compound & space group & system & theory & remark & result & expt. \\
\hline
Ge$_{2}$P$_{3}$N & P2$_{1}$, #4 & - & PET-OMAD-S (machine-learned potential) & - & shear modulus (Hill average) 40.18 GPa; Young's modulus (Hill average) 100.2 GPa; highest zone-centre vibration of the computed cell 786.1 cm⁻¹; Poisson's ratio (Hill average) 0.247; longitudinal speed of sound in a polycrystal 5.261 km/s; transverse speed of sound in a polycrystal 3.048 km/s & - \\
In4AlP4Sb & Imm2 & - & TPSSh & - & calculated smallest direct gap 0.908 eV & - \\
calcium titanium oxide CaTiO$_{3}$ & R$\bar{3}$, #148 & - & G0W0+BSE & - & binding energy of the lowest direct exciton 0.952 eV; energy of the lowest bright exciton 4.878 eV; refractive index at 589 nm with excitons 2.146 & CaTiO3 (perovskite, orthorhombic, Pnma): refractive index = 2.38 (at 589 nm) \\
magnesium copper tin telluride MgCu$_{2}$SnTe$_{4}$ & I$\bar{4}$2m, #121 & - & PBEsol & - & formation energy -0.27 eV per atom & - \\
CuBiS2 & Pnma & -2.4% uniaxial strain along [001], other dimensions held & r2SCAN+D3(BJ)-ATM & - & calculated smallest direct gap 0.841 eV & unstrained CuBiS2 (Pnma): band gap = 1.65 eV (approximate value) \\
Sn$_{2}$PbS$_{2}$I$_{2}$ & C2/m, #12 & - & SCAN+rVV10 & - & energy of mixing from Pb3S2I2 and Sn3S2I2 in the C2/m structure -7.400 meV/atom & - \\
InSbTeSSe & Pm, #6 & - & SCAN+rVV10 & - & electron effective mass 0.20 electron masses & - \\
Mg-Pt-Co compound MgPt$_{2}$Co & C2/m, #12 & - & HSE06 & - & magnetic moment 0.67 μB per atom & - \\
ZnAl$_{4}$As$_{4}$S & R3m, #160 & +1.6% biaxial strain parallel to (0001) & AM05 & - & energy relative to the unstrained cell 5.196 meV/atom; mean in-plane stress, positive in tension 2.318 GPa & - \\
titanium ruthenium silicide Ti$_{2}$RuSi$_{2}$ & Immm, #71 & - & r2SCAN & - & formation energy -0.77 eV per atom & - \\
Eu-Mg-In compound EuMg$_{6}$In$_{2}$ & P4/mmm, #123 & - & HSE06 & - & magnetic moment 0.79 μB per atom & - \\
cadmium tin telluride Cd$_{4}$SnTe$_{5}$ & R3m, #160 & - & PBEsol+D3(BJ) & - & calculated band gap 0.75 eV & - \\
AgPbBr$_{2}$Cl & Pm, #6 & - & HSEsol & - & volume 35.0 Å³ per atom & - \\
Al$_{5}$As$_{4}$Sb & I$\bar{4}$m2, #119 & - & r2SCAN & - & lowest optical phonon at the zone centre (negative if imaginary) 64.79 cm⁻¹; mean lattice thermal conductivity at 300 K 47.92 W/(m K); lattice thermal conductivity across the c axis at 300 K 57.08 W/(m K); mean lattice thermal conductivity at 300 K with a single isotope of each element 48.45 W/(m K) & - \\
TiV4W & F-43m & +1% biaxial strain in the (001) plane & SevenNet-l3i5 (machine-learned potential) & - & lowest optical phonon at the zone centre (negative if imaginary) 100.8 cm⁻¹ & - \\
Ag$_{3}$PS$_{4}$ & Pmn2$_{1}$, #31 & under biaxial strain of +1.5% in the (001) plane, other dimensions fixed & CHGNet 0.3.0 (machine-learned potential) & without LO-TO splitting & highest zone-center phonon 380 cm⁻¹ & - \\